Simulation summary

TiN on 1.8 nm HfO2 and 0.7 nm SiO2, cap plane with 1 Al, oxygen plane with 3 vacant, contact plane with 4 vacant by GGA-PBE => work of separation 9.30 J m⁻²
TiC/HfO2 (2.1 nm)/SiO2 (0.7 nm) gate stack with 3 C in the oxygen plane and 3 Hf plus 1 Ta in the contact plane by PBEsol rigid separation => work of separation 9.25 J m⁻²
NbN/HfO2/SiO2 structure (t_HfO2 = 1.4 nm, t_SiO2 = 0.7 nm) containing 1 cap-plane Sc, 3 O-plane N, 4 contact-plane W and 4 second-plane C atoms by GGA-PBE => work of separation 7.18 J m⁻²
MoC on 1.8 nm HfO2 and 0.7 nm SiO2, cap plane with 1 Al, oxygen plane with 2 N by GGA-PBEsol => work of separation 6.19 J m⁻²
type-B CoSi2 on silicon doped at 2.5 × 10²⁰ cm⁻³ with boron occupying 1/3 of the sites in plane 1 by GGA-PBE => work of separation 2.65 J m⁻²
B-doped Cu Σ5(100) twist grain boundary by GGA-PBE => work of separation 2.70 J m⁻², average segregation energy -1.63 eV per solute, segregation energy of the least strongly bound solute atom -1.63 eV, excess volume per GB area ΔV/A 0.373 Å